Calculated properties

Compound  Symmetry  Method  Energy above hull (E$_{hull}$) [meV atom⁻¹]  Cohesive energy [eV per atom]  Mass density [g/cm^3]
CuMgF6  R-3  r2SCAN  86  3.55  3.71